DFT results

Task: estimate the r²SCAN result for ZrSc5N6 [C2/m].
Answer: D(E_F) 0.13 per eV per atom

Task: estimate the r²SCAN result for Nb6RhPd [Pm-3].
Answer: D(E_F) 0.82 per eV per atom

Q: What does r²SCAN give for GaIn2Ir2NiTi3 [Amm2]?
A: The D(E_F) is 0.22 per eV per atom.

Q: What does r²SCAN give for GaIn4Mg5 [P4/mmm]?
A: The D(E_F) is 0.36 per eV per atom.

Q: What does r²SCAN give for zirconium disilicide [P6222]?
A: The D(E_F) is 0.40 per eV per atom.

Q: What does r²SCAN give for Pt9TiMg2 [P4/mmm]?
A: The D(E_F) is 0.76 per eV per atom.

Q: What does r²SCAN give for Ga4Pd2Y [Pnma]?
A: The D(E_F) is 0.33 per eV per atom.

Q: What does r²SCAN give for PdAg4Au5 [P-1]?
A: The D(E_F) is 0.28 per eV per atom.

Q: What does r²SCAN give for Mn12Ge4N3 [P4/m]?
A: The D(E_F) is 0.52 per eV per atom.

Task: estimate the r²SCAN result for Co3Fe5 [Pmmm].
Answer: D(E_F) 0.29 per eV per atom

Task: estimate the r²SCAN result for Au2PdSb4 [C2/m].
Answer: D(E_F) 0.48 per eV per atom

Q: What does r²SCAN give for ZnPdY [C2/m]?
A: The D(E_F) is 0.59 per eV per atom.

Task: estimate the r²SCAN result for YRu2SiP [I4mm].
Answer: D(E_F) 0.31 per eV per atom

Q: What does r²SCAN give for Rh3Y4Ge [Pmm2]?
A: The D(E_F) is 0.48 per eV per atom.

Q: What does r²SCAN+rVV10 give for RuYLa [I4mm]?
A: The D(E_F) is 0.47 per eV per atom.

Task: estimate the r²SCAN result for Au3MgSc2 [P4/mmm].
Answer: D(E_F) 0.59 per eV per atom

Task: estimate the r²SCAN result for IrVB3 [Cmcm].
Answer: D(E_F) 0.31 per eV per atom

Q: What does r²SCAN give for Ir2CoCr [Amm2]?
A: The D(E_F) is 0.78 per eV per atom.

Task: estimate the r²SCAN result for filled skutterudite Ir4BaAs12.
Answer: D(E_F) 0.55 per eV per atom

Task: estimate the r²SCAN result for GaInPd6 [P4/mmm].
Answer: D(E_F) 0.80 per eV per atom

Task: estimate the r²SCAN result for nickel monosulfide [P42/mnm].
Answer: D(E_F) 0.66 per eV per atom

Task: estimate the r²SCAN result for Ga3Ir4Mn [Pmmm].
Answer: D(E_F) 0.19 per eV per atom

Task: estimate the r²SCAN result for Ni2Mg [P63/mmc].
Answer: D(E_F) 1.05 per eV per atom

Task: estimate the r²SCAN result for ScMg14Zn [P4/mmm].
Answer: D(E_F) 0.41 per eV per atom

Q: What does r²SCAN give for Zn2Au2CuZr [P-3m1]?
A: The D(E_F) is 0.57 per eV per atom.

Task: estimate the r²SCAN result for ZnAu5Li6 [C2/m].
Answer: D(E_F) 0.24 per eV per atom

Task: estimate the r²SCAN result for Pd2Ni2Ti2HfAs4 [Pm].
Answer: D(E_F) 0.14 per eV per atom

Task: estimate the r²SCAN result for NiCoHf4P2 [Pm].
Answer: D(E_F) 0.52 per eV per atom

Task: estimate the r²SCAN result for Cu2Pt7 [P-31m].
Answer: D(E_F) 0.91 per eV per atom

Task: estimate the r²SCAN result for GaHf2C [R3m].
Answer: D(E_F) 0.22 per eV per atom

Q: What does r²SCAN give for Zr2BaF11 [Ibam]?
A: The D(E_F) is 0.75 per eV per atom.

Q: What does r²SCAN give for Ca2AgAu3Ga4 [P-4m2]?
A: The D(E_F) is 0.39 per eV per atom.